r2SCAN+rVV10//rev-vdW-DF2 predicts that RuCp2 adsorbed on Ru(10-15) precovered with 8.9 CO per nm² (1.69 nm² cell) (remark: the same calculation in rev-vdW-DF2 missed its lab check on clean surfaces; an adsorbate's ring lies on the surface, and has nearly left its metal) has an adsorption energy (negative if bound) of -2.33 eV.
RPBE//rev-vdW-DF2 predicts that CH3CH(CH3)OH adsorbate on Rh(111) predosed with 1.3 hfac per square nanometre (1.57 nm² cell, hfac: hexafluoroacetylacetonate) (remark: the same calculation in rev-vdW-DF2 missed its lab check on clean surfaces) has an adsorption energy (negative if bound) of -0.16 eV.
rev-vdW-DF2 predicts that N2 adsorbate on Ir(111) predosed with 1.9 hfac per square nanometre (1.61 nm² cell, hfac: hexafluoroacetylacetonate) (remark: this method missed its lab check on clean surfaces) has an adsorption energy (negative if bound) of -0.46 eV.
r2SCAN+rVV10 gives ZnEt2 adsorbed on GaN(0001), with three F for every four top Ga atoms (coverage 0.95 per nm², intact) (remark: not checked against measurements; the slab has an unscreened polarization field; at best metastable, as a reacted form is lower in r2SCAN+rVV10; a bond of the surface opens) an adsorption energy (negative if bound) of -2.51 eV.